Relaxed structures from a DFT study of interstitial H at the threading screw (c-type) dislocation in ZnO (P63mc)

They can include metastable forms and reference structures, such as a clean host or a free molecule. Learned potentials proposed many of the starting structures, and made any amorphous part.

The defect in the dipole's cell (HO336Zn336, charge +1), relaxed in r2SCAN:
673
Lattice="17.7143 -19.567 2.6031 20.9673 19.567 -2.603 0 0 10.4225" pbc="T T T"
O 27.649 12.117 -1.477
O 18.031 12.129 -1.383
O 16.427 14.906 -1.357
O 24.446 12.125 -1.28
O 21.229 12.131 -1.246
Zn 14.754 10.249 -1.079
O 22.838 14.947 -1.066
O 19.61 14.964 -1.107
Zn 16.396 7.489 -0.866
Zn 27.698 10.238 -0.901
Zn 26.087 7.431 -0.773
Zn 17.997 10.25 -0.789
Zn 16.359 13.004 -0.845
O 21.233 17.751 -0.76
Zn 19.609 7.447 -0.675
Zn 21.227 10.243 -0.669
Zn 24.466 10.239 -0.707
Zn 26.092 13.035 -0.688
Zn 17.99 4.659 -0.594
Zn 22.851 7.442 -0.645
Zn 19.604 13.044 -0.622
Zn 22.848 13.034 -0.572
Zn 24.484 4.64 -0.548
Zn 21.229 4.659 -0.494
Zn 17.955 15.803 -0.462
Zn 21.226 15.817 -0.345
Zn 22.855 1.876 -0.25
O 35.666 1.884 -0.137
O 5.131 4.645 -0.1
Zn 1.895 0.896 0.147
Zn 5.129 0.886 0.119
O 8.307 4.77 0.084
Zn 14.576 -0.882 0.17
Zn 27.575 -0.863 0.159
Zn 8.324 0.843 0.196
Zn 37.335 0.89 0.238
O 32.365 1.863 0.193
O 9.773 2.128 0.173
O 34.053 4.662 0.299
O 9.994 7.451 0.405
Zn 16.334 -3.657 0.508
Zn 26.028 -3.676 0.504
Zn 34.026 0.916 0.459
Zn 6.736 3.661 0.508
O 11.594 10.244 0.541
O 11.448 -4.646 0.619
O 30.989 -4.642 0.63
O 11.652 4.649 0.595
Zn 30.833 -1.52 0.748
Zn 11.545 1.546 0.748
O 30.822 4.642 0.752
O 13.22 7.47 0.771
Zn 27.593 -6.588 0.906
Zn 29.157 -3.945 0.885
Zn 13.12 -3.58 0.853
Zn 9.835 3.924 0.924
Zn 8.283 6.575 0.85
O 29.245 7.441 0.935
O 14.812 10.285 0.902
Zn 32.502 3.619 1.022
O 8.279 -4.618 1.099
O 13.448 2.001 1.07
O 14.837 4.704 1.125
O 16.429 7.482 1.112
O 27.631 10.238 1.077
O 16.379 13.158 1.131
Zn 11.562 -6.496 1.25
O 32.725 -1.955 1.217
O 9.962 -1.716 1.213
O 29.261 1.728 1.249
O 27.627 4.614 1.178
Zn 11.545 6.527 1.205
O 26.031 7.433 1.204
O 18.012 10.308 1.188
Zn 30.861 -6.52 1.28
O 22.825 7.445 1.335
O 19.609 7.454 1.304
O 21.218 10.27 1.309
O 24.429 10.265 1.272
O 26.036 13.083 1.293
Zn 9.947 -9.321 1.398
O 5.101 -4.622 1.425
O 17.992 4.62 1.386
O 24.434 4.62 1.434
Zn 30.922 6.501 1.384
Zn 13.141 9.339 1.368
O 19.61 13.099 1.356
O 22.823 13.078 1.406
Zn 9.972 -3.692 1.515
O 21.208 4.628 1.487
Zn 14.73 12.141 1.537
O 17.98 15.905 1.515
Zn 8.348 -6.513 1.625
O 6.721 -1.818 1.595
O 16.349 1.775 1.649
O 26.022 1.822 1.605
Zn 29.316 3.702 1.603
Zn 13.153 3.832 1.647
Zn 14.759 6.592 1.642
Zn 29.303 9.31 1.554
O 21.208 15.878 1.633
Zn 32.434 -3.81 1.736
O 19.579 1.815 1.726
O 22.811 1.82 1.731
Zn 27.693 6.511 1.722
Zn 16.365 9.355 1.697
O 3.509 -1.819 1.776
Zn 26.063 9.304 1.812
Zn 27.667 12.075 1.763
Zn 17.944 12.165 1.844
Zn 16.233 15.014 1.82
O 35.68 -1.786 1.901
Zn 17.972 6.525 1.893
Zn 19.584 9.334 1.891
Zn 22.83 9.321 1.933
Zn 6.763 -3.748 2.021
O 21.16 -0.973 2.045
Zn 16.336 3.727 1.981
Zn 21.208 6.532 2.001
Zn 24.451 6.522 1.951
Zn 21.204 12.117 1.985
Zn 24.453 12.112 1.951
O 17.903 -0.988 2.063
O 24.383 -0.978 2.061
O 27.503 -0.994 2.139
O 1.882 0.973 2.128
O 5.144 0.977 2.106
Zn 26.08 3.747 2.052
Zn 19.571 14.9 2.135
Zn 3.512 -3.747 2.203
O 14.546 -1.047 2.203
O 8.368 1.011 2.197
O 37.302 0.979 2.218
Zn 19.58 3.739 2.163
Zn 22.825 3.741 2.176
Zn 22.837 14.894 2.164
O 19.559 -3.753 2.344
Zn 8.274 -0.926 2.284
Zn 11.067 -0.634 2.259
Zn 30.397 0.707 2.326
Zn 27.58 0.942 2.294
Zn 14.631 0.961 2.275
O 22.806 -3.756 2.354
Zn 17.953 0.95 2.437
Zn 24.425 0.957 2.435
Zn 21.263 17.671 2.445
O 19.594 -14.919 2.468
O 21.193 -6.532 2.535
O 16.31 -3.752 2.486
O 26.049 -3.767 2.496
Zn 1.91 -0.955 2.537
Zn 5.143 -0.963 2.465
Zn 33.918 -1.047 2.509
O 33.967 0.943 2.487
Zn 21.192 0.954 2.463
O 6.759 3.753 2.498
O 16.339 -14.909 2.588
O 21.211 -12.125 2.606
O 19.585 -9.326 2.636
O 17.957 -6.529 2.6
O 24.438 -6.549 2.624
Zn 37.342 -0.952 2.587
O 17.971 -12.128 2.651
O 24.424 -12.091 2.714
O 22.813 -9.316 2.659
O 30.616 -1.135 2.652
O 11.556 1.126 2.694
O 14.725 -12.113 2.85
O 26.064 -9.355 2.839
O 16.351 -9.338 2.762
O 14.718 -6.572 2.813
O 29.236 -3.912 2.847
O 13.07 -3.797 2.841
Zn 16.275 -1.805 2.835
Zn 19.536 -1.83 2.776
Zn 22.76 -1.835 2.788
Zn 3.521 1.825 2.837
O 8.351 6.566 2.826
O 27.656 -6.598 2.881
Zn 25.911 -1.844 2.917
Zn 6.735 1.823 2.925
O 9.959 3.852 2.875
Zn 21.219 -15.891 3.018
O 13.101 -9.321 3.032
Zn 21.175 -4.63 3.039
Zn 28.876 -2.001 3.046
Zn 35.698 1.801 3.018
O 32.452 3.762 3.011
O 9.989 9.316 2.999
Zn 17.989 -15.881 3.065
Zn 17.958 -4.621 3.106
Zn 24.388 -4.645 3.111
Zn 5.112 4.63 3.122
Zn 19.602 -13.083 3.202
Zn 22.813 -13.09 3.234
O 11.476 -12.118 3.16
Zn 19.585 -7.443 3.218
Zn 22.789 -7.437 3.237
O 11.487 -6.511 3.229
Zn 9.83 1.922 3.221
O 11.608 6.5 3.188
Zn 14.764 -15.867 3.273
Zn 16.38 -13.069 3.324
Zn 17.993 -10.268 3.31
Zn 21.198 -10.266 3.261
Zn 16.387 -7.456 3.349
O 30.913 -6.522 3.265
Zn 14.767 -4.672 3.31
O 13.212 9.299 3.347
Zn 24.391 -10.244 3.374
O 9.881 -9.316 3.376
Zn 25.982 -7.482 3.416
Zn 27.533 -4.716 3.401
Zn 13.188 -1.935 3.404
Zn 8.263 4.682 3.391
O 30.854 6.494 3.365
Zn 14.772 -10.25 3.505
O 9.765 -3.841 3.484
Zn 34.141 4.667 3.466
O 29.247 9.302 3.534
O 14.817 12.123 3.513
Zn 13.156 -13.054 3.584
Zn 27.637 -10.249 3.624
O 8.248 -6.552 3.605
Zn 32.575 1.903 3.576
O 13.15 3.591 3.615
O 29.157 3.793 3.582
O 14.796 6.466 3.616
Zn 9.929 7.446 3.625
Zn 29.227 -7.453 3.721
Zn 13.165 -7.449 3.653
O 32.372 -3.539 3.693
O 27.617 6.529 3.702
O 16.412 9.299 3.673
O 27.632 12.099 3.741
Zn 11.554 -10.259 3.816
Zn 11.544 -4.625 3.818
Zn 11.485 4.646 3.849
O 26.025 9.311 3.79
Zn 11.539 10.253 3.779
O 18.006 12.142 3.822
O 16.407 14.994 3.794
Zn 30.747 -4.691 3.893
O 18.004 6.472 3.871
O 24.426 6.475 3.932
O 19.612 9.306 3.869
O 22.826 9.305 3.912
O 24.44 12.134 3.93
Zn 9.949 -7.457 4.021
O 6.679 -3.654 4.01
O 11.345 -1.37 3.971
O 26.037 3.643 4.04
O 16.378 3.65 3.959
Zn 30.915 4.615 3.952
O 21.215 6.488 3.979
Zn 13.128 7.445 4.02
O 21.22 12.13 3.965
O 30.758 1.26 4.096
O 19.595 3.68 4.14
Zn 14.75 10.252 4.134
O 22.848 14.943 4.144
O 19.601 14.957 4.118
O 3.464 -3.685 4.182
O 22.815 3.676 4.155
Zn 29.307 7.439 4.152
O 8.186 -0.791 4.264
O 14.619 0.84 4.273
O 27.559 0.783 4.279
Zn 12.783 1.732 4.335
Zn 14.696 4.617 4.318
Zn 16.353 7.441 4.341
Zn 27.687 10.222 4.319
Zn 16.344 13.084 4.318
Zn 8.277 -4.767 4.385
Zn 9.563 -2.145 4.35
Zn 31.283 -1.902 4.397
O 5.077 -0.881 4.443
O 17.938 0.892 4.414
O 21.186 0.894 4.442
O 24.406 0.872 4.417
Zn 28.968 2.09 4.436
Zn 27.639 4.73 4.444
Zn 26.05 7.464 4.445
Zn 17.972 10.257 4.408
O 21.302 17.733 4.427
O 1.885 -0.892 4.514
Zn 19.583 7.447 4.531
Zn 21.211 10.241 4.542
Zn 24.449 10.252 4.506
Zn 26.086 13.044 4.525
O 37.356 -0.875 4.568
O 34.113 -0.822 4.646
Zn 17.942 4.645 4.62
Zn 22.829 7.446 4.568
Zn 19.588 13.033 4.591
Zn 22.84 13.033 4.641
Zn 5.11 -4.664 4.651
Zn 24.445 4.647 4.663
Zn 21.199 4.659 4.717
O 16.344 -1.875 4.823
O 19.585 -1.875 4.757
O 22.841 -1.882 4.769
O 3.543 1.874 4.818
Zn 16.244 1.86 4.78
Zn 17.941 15.798 4.755
Zn 6.696 -1.879 4.92
O 26.126 -1.881 4.892
O 6.832 1.862 4.909
Zn 19.552 1.879 4.948
Zn 26.021 1.857 4.909
Zn 21.231 15.803 4.856
O 17.97 -15.818 5.044
O 21.221 -15.822 4.997
O 21.205 -4.653 5.018
O 29.365 -2.027 5.013
Zn 3.504 -1.894 5.011
Zn 35.772 -1.917 4.98
Zn 22.802 1.877 4.966
O 35.767 1.912 5.007
O 24.464 -4.662 5.093
O 17.955 -4.649 5.085
O 5.165 4.643 5.104
O 14.718 -15.831 5.248
O 19.598 -13.04 5.179
O 22.835 -13.035 5.214
O 21.212 -10.24 5.24
O 19.587 -7.444 5.196
O 22.831 -7.438 5.215
H 33.418 -1.26 5.222
O 10.158 1.883 5.151
O 16.35 -13.038 5.302
O 17.982 -10.257 5.287
O 24.444 -10.233 5.349
O 16.374 -7.485 5.326
O 14.784 -4.773 5.289
Zn 17.97 -0.885 5.288
Zn 21.206 -0.897 5.279
Zn 24.455 -0.896 5.311
Zn 5.175 0.888 5.334
O 26.068 -7.469 5.391
O 27.703 -4.698 5.372
O 13.326 -2.127 5.376
Zn 27.796 -0.906 5.382
Zn 14.777 -0.841 5.39
Zn 1.929 0.897 5.357
Zn 8.509 0.883 5.403
O 8.418 4.652 5.36
O 34.148 4.775 5.447
Zn 17.992 -17.734 5.492
O 14.73 -10.234 5.483
Zn 37.391 0.901 5.451
O 13.116 -13.01 5.56
O 13.097 -7.458 5.635
Zn 19.588 -3.675 5.578
Zn 22.819 -3.687 5.584
O 32.691 2.128 5.556
O 10.011 7.448 5.604
Zn 19.611 -14.937 5.7
O 29.333 -7.462 5.702
Zn 16.357 -3.659 5.698
Zn 26.045 -3.685 5.729
Zn 34.221 0.98 5.673
Zn 6.758 3.662 5.738
Zn 16.385 -14.937 5.818
Zn 21.21 -12.117 5.839
O 11.494 -10.261 5.797
Zn 17.988 -6.476 5.826
Zn 21.201 -6.479 5.771
O 11.444 -4.647 5.815
O 11.642 4.649 5.821
O 11.603 10.254 5.758
Zn 18.002 -12.13 5.883
Zn 19.6 -9.297 5.868
Zn 22.806 -9.288 5.898
Zn 24.426 -6.486 5.865
O 30.944 -4.658 5.872
Zn 24.401 -12.101 5.964
Zn 16.402 -9.328 5.998
O 9.876 -7.465 6.004
Zn 11.557 -1.535 5.96
O 30.813 4.637 5.952
Zn 8.341 6.496 6.045
O 13.208 7.45 5.996
Zn 14.788 -12.109 6.071
Zn 26.03 -9.321 6.075
Zn 14.808 -6.574 6.067
Zn 27.641 -6.529 6.106
Zn 13.262 -3.92 6.132
Zn 29.229 -3.671 6.107
Zn 30.93 1.557 6.121
Zn 9.97 3.589 6.067
O 29.236 7.466 6.135
O 14.813 10.264 6.112
O 32.193 -1.729 6.167
Zn 13.163 -9.323 6.262
O 9.653 -1.998 6.292
Zn 32.631 3.935 6.309
O 14.817 4.621 6.29
O 16.413 7.449 6.317
O 27.646 10.281 6.298
O 16.445 13.051 6.302
Zn 11.562 -12.128 6.401
Zn 11.551 -6.523 6.432
O 8.261 -4.698 6.359
O 13.14 1.722 6.403
O 29.029 1.973 6.386
O 27.612 4.684 6.423
Zn 11.53 6.501 6.443
O 26.022 7.467 6.423
O 18.026 10.257 6.387
Zn 30.845 -6.504 6.537
O 19.617 7.439 6.511
O 22.83 7.441 6.547
O 21.227 10.266 6.521
O 24.433 10.279 6.485
O 26.054 13.101 6.504
Zn 9.952 -9.333 6.606
O 5.103 -4.614 6.63
O 17.995 4.622 6.603
O 24.444 4.61 6.643
Zn 30.908 6.527 6.57
Zn 13.142 9.322 6.577
O 19.627 13.089 6.571
O 22.838 13.084 6.619
Zn 13.125 3.698 6.709
O 21.221 4.62 6.697
Zn 14.752 12.124 6.725
O 18.028 15.928 6.743
Zn 32.423 -3.636 6.75
O 16.38 1.818 6.777
Zn 14.745 6.516 6.815
Zn 29.31 9.333 6.766
O 21.244 15.886 6.834
Zn 8.338 -6.587 6.875
Zn 9.949 -3.826 6.872
O 6.759 -1.773 6.891
O 19.595 1.815 6.93
O 22.837 1.805 6.948
O 26.076 1.763 6.884
Zn 16.364 9.325 6.897
O 3.537 -1.818 6.991
O 35.825 -1.82 6.974
Zn 29.286 3.824 6.962
Zn 27.683 6.575 6.963
Zn 26.074 9.341 7.03
Zn 17.972 6.527 7.102
Zn 19.602 9.313 7.103
Zn 22.842 9.319 7.143
Zn 17.995 12.095 7.059
Zn 16.414 14.825 7.087
Zn 6.764 -3.726 7.221
Zn 16.337 3.747 7.203
Zn 26.09 3.715 7.247
Zn 21.216 6.523 7.212
Zn 24.457 6.516 7.162
Zn 21.227 12.113 7.197
Zn 24.474 12.128 7.163
O 17.952 -0.978 7.275
O 21.217 -0.978 7.26
O 24.492 -0.997 7.289
O 1.907 0.971 7.341
O 5.178 0.99 7.318
Zn 19.62 14.899 7.333
Zn 3.518 -3.746 7.42
O 27.877 -1.069 7.404
O 14.732 -1.005 7.39
O 8.539 1.047 7.436
O 37.321 0.968 7.446
Zn 19.588 3.739 7.367
Zn 22.838 3.731 7.391
Zn 22.869 14.901 7.376
O 18.008 -17.683 7.475
Zn 8.484 -0.962 7.51
Zn 31.527 -0.633 7.528
Zn 12.028 0.656 7.458
Zn 14.829 0.932 7.475
Zn 27.768 0.934 7.512
O 22.841 -3.761 7.563
O 19.588 -3.747 7.558
Zn 17.968 0.962 7.633
O 19.621 -14.911 7.679
O 21.213 -6.533 7.748
O 26.097 -3.77 7.706
O 16.335 -3.75 7.689
Zn 5.165 -0.949 7.693
Zn 24.454 0.943 7.665
Zn 21.207 0.952 7.673
O 34.13 1.066 7.651
O 6.775 3.752 7.717
Zn 21.303 17.663 7.687
O 16.379 -14.888 7.797
O 21.234 -12.126 7.818
O 19.601 -9.324 7.847
O 17.973 -6.528 7.807
O 24.458 -6.538 7.842
Zn 1.953 -0.956 7.759
Zn 37.484 -0.968 7.812
O 17.992 -12.117 7.861
O 24.47 -12.129 7.938
O 22.838 -9.326 7.874
O 11.548 -1.106 7.898
Zn 34.698 -0.705 7.936
O 14.762 -12.068 8.049
O 16.369 -9.322 7.974
O 26.079 -9.349 8.05
O 14.742 -6.559 8.043
Zn 19.585 -1.823 7.99
Zn 22.837 -1.837 7.99
Zn 26.119 -1.826 8.04
Zn 3.55 1.833 8.043
O 8.366 6.572 8.02
O 27.695 -6.58 8.079
O 13.137 -3.843 8.084
O 29.34 -3.799 8.086
Zn 16.368 -1.819 8.109
O 30.949 1.103 8.058
Zn 6.815 1.807 8.074
O 10.018 3.802 8.054
Zn 21.244 -15.886 8.226
O 13.106 -9.309 8.242
Zn 21.207 -4.627 8.249
O 9.984 9.315 8.21
Zn 18.016 -15.87 8.274
Zn 17.988 -4.622 8.306
Zn 24.434 -4.629 8.335
Zn 35.816 1.93 8.317
O 32.508 3.84 8.261
Zn 5.129 4.622 8.344
Zn 14.795 -15.84 8.446
Zn 19.619 -13.077 8.414
Zn 22.833 -13.093 8.449
O 11.486 -12.103 8.384
Zn 19.602 -7.441 8.428
Zn 22.814 -7.441 8.447
O 11.487 -6.491 8.415
Zn 13.27 -1.912 8.416
O 11.605 6.513 8.424
Zn 16.398 -13.051 8.53
Zn 18.008 -10.261 8.524
Zn 21.214 -10.265 8.473
O 30.933 -6.49 8.517
Zn 8.323 4.675 8.528
Zn 24.42 -10.267 8.579
O 9.885 -9.288 8.587
Zn 26.019 -7.466 8.613
Zn 16.412 -7.45 8.576
Zn 14.835 -4.672 8.596
Zn 27.631 -4.68 8.553
Zn 29.25 -1.925 8.612
Zn 9.903 1.941 8.621
O 30.849 6.495 8.551
O 13.212 9.315 8.556
Zn 14.787 -10.217 8.721
O 32.685 -3.763 8.733
Zn 32.611 1.932 8.689
O 13.329 3.846 8.678
O 29.25 9.295 8.745
O 14.832 12.115 8.708
Zn 13.205 -12.974 8.808
Zn 27.647 -10.256 8.832
O 8.301 -6.456 8.85
O 9.951 -3.577 8.84
Zn 34.2 4.703 8.754
O 14.846 6.555 8.795
Zn 9.926 7.447 8.846
Zn 13.166 -7.434 8.853
Zn 29.251 -7.436 8.941
O 29.299 3.592 8.931
O 27.66 6.459 8.939
O 16.431 9.33 8.877
Zn 11.555 -10.237 9.03
Zn 11.551 4.627 9.02
O 26.045 9.292 9.006
Zn 11.534 10.249 8.984
Zn 11.616 -4.635 9.069
Zn 30.91 -4.593 9.052
O 18.024 6.484 9.084
O 24.445 6.47 9.14
O 19.629 9.303 9.083
O 22.837 9.301 9.122
O 6.719 -3.646 9.199
O 31.123 -1.416 9.194
O 11.749 1.383 9.175
O 26.064 3.647 9.225
O 16.414 3.653 9.193
Zn 30.961 4.647 9.202
O 21.233 6.486 9.19
Zn 13.144 7.457 9.211
Zn 9.969 -7.434 9.255
O 19.627 3.68 9.346
O 3.498 -3.681 9.398
O 22.843 3.677 9.368
Zn 29.318 7.437 9.381
Zn 8.409 -4.606 9.549
O 8.492 -0.84 9.508
O 14.907 0.795 9.456
O 27.777 0.825 9.509
Zn 13.535 2.152 9.549
Zn 6.744 -7.431 9.572
Zn 10.344 -1.723 9.569
O 18.026 0.881 9.612
O 24.476 0.884 9.641
Zn 29.577 1.724 9.599
Zn 27.733 4.612 9.627
Zn 14.822 4.769 9.573
Zn 32.922 -2.11 9.687
O 1.92 -0.899 9.735
O 5.167 -0.892 9.668
O 21.234 0.893 9.651
O 37.389 -0.899 9.784
O 34.328 -0.783 9.786
Zn 5.161 -4.643 9.864
Zn 6.869 -1.858 10.021
O 19.544 -1.874 9.97
O 22.796 -1.886 9.968
O 26.024 -1.904 10.021
O 3.506 1.871 10.023
Zn 26.15 1.857 10.035
O 16.251 -1.86 10.093
O 6.75 1.874 10.062
Zn 16.41 1.876 10.099
O 21.233 -15.816 10.206
O 21.183 -4.651 10.228
Zn 3.566 -1.886 10.218
Zn 19.615 1.884 10.168
O 17.984 -15.814 10.257
O 24.437 -4.664 10.314
O 17.921 -4.641 10.289
O 12.915 -1.879 10.348
O 14.749 -15.762 10.437
O 19.597 -13.032 10.392
O 22.834 -13.043 10.426
O 19.568 -7.436 10.407
O 22.813 -7.442 10.424
Zn 35.831 -1.935 10.367
O 16.358 -13.007 10.51
O 17.967 -10.231 10.501
O 21.202 -10.239 10.451
O 27.609 -4.788 10.529
Zn 17.919 -0.889 10.503
Zn 21.173 -0.899 10.485
Zn 24.404 -0.901 10.497
O 24.431 -10.246 10.553
O 26.034 -7.502 10.59
O 16.331 -7.436 10.55
O 14.667 -4.647 10.565
O 29.063 -2.118 10.583
Zn 18.027 -17.727 10.704
O 14.725 -10.217 10.698
O 13.13 -12.994 10.783
O 13.079 -7.445 10.832
Zn 19.565 -3.676 10.786
Zn 22.798 -3.684 10.794
Zn 19.626 -14.93 10.912
O 29.318 -7.457 10.923
Zn 16.423 -14.894 11.031
Zn 21.215 -12.116 11.05
O 11.49 -10.25 11.007
Zn 17.973 -6.466 11.045
Zn 21.189 -6.478 10.979
Zn 18.009 -12.104 11.096
Zn 19.597 -9.288 11.08
Zn 22.802 -9.293 11.103
Zn 24.412 -6.492 11.065
Zn 24.409 -12.117 11.16
Zn 16.387 -9.289 11.21
O 9.884 -7.45 11.23
Zn 14.8 -12.083 11.296
Zn 26.014 -9.345 11.283
Zn 14.749 -6.486 11.261
Zn 13.157 -9.301 11.475
Zn 11.555 -12.118 11.603
O 17.964 -17.694 12.682
